Calculated properties

Calculations on a hydrogen adatom on silver (110) with DFT-PBEsol (remark: the same calculation in r2SCAN+rVV10 missed its lab check on barriers) yield a lowest-barrier direction's hop activation energy of 0.134 eV.
Calculations on the reaction Si-CH3 + CH3OH → Si-OCH3 + CH4 of one molecule with one Si-CH3 bond in hydrogenated amorphous silicon carbide (SiC:H) with 42% H (modelled as Si40C44H60) (at the bond with the lowest transition state found) with r2SCAN+rVV10 (remark: barely checked against measurements; the glass is a bond-switching model; probably about 0.2 eV too low, to judge by coupled cluster on molecules) yield an activation barrier ΔE‡ referenced to the molecule's most stable precursor state at the bond of 1.50 eV.
With DFT-r2SCAN, we obtain for TaAl3 [I4/mmm] (D0₂₂ lattice strained normal to the (110) plane, in-plane lattice parameters held fixed) a Ta-Al bond length (most elongated bond of this type) under a tensile strain of 15% of 3.117 Å, a Ta-Al bond length (most elongated bond of this type) under a tensile strain of 18% of 3.198 Å, a Ta-Al bond length (most elongated bond of this type) under a tensile strain of 21% of 3.279 Å, a Ta-Al bond length (most elongated bond of this type) under a tensile strain of 24% of 3.361 Å and a Ta-Al bond length (most elongated bond of this type) under a tensile strain of 27% of 3.442 Å.
Calculations on the reaction Ge-O-H* + SiCl4 → Ge-O-SiCl3* + HCl (next cycle's ligand exchange; following O-H* + GeCl4 → O-GeCl3* + HCl and then O-GeCl3* + H2O → O-GeCl2(OH)* + HCl and then O-GeCl2(OH)* + H2O → O-GeCl(OH)2* + HCl and then O-GeCl(OH)2* + H2O → O-Ge(OH)3* + HCl; the grafted Ge is bonded to one O of the surface) on α-cristobalite SiO2(101) with 4.9 single silanols per nm² (1.63 nm² cell) with HSE06-D3(BJ)//r2SCAN+rVV10 yield a theoretical electronic gap of the thin slab model with its surface states prior to the reaction step of 7.56 eV, an E_HOMO − E_vac of the slab before the reaction step of -8.99 eV, a vacuum-aligned lowest empty level of the slab before the surface reaction of -1.43 eV, a theoretical thin-slab band gap including surface states after the reaction and removal of any gaseous product of 7.36 eV, a slab HOMO energy vs. vacuum after reaction (any gas-phase product removed) of -9.13 eV and an E_LUMO − E_vac of the slab after reaction, with any gaseous byproduct removed of -1.77 eV.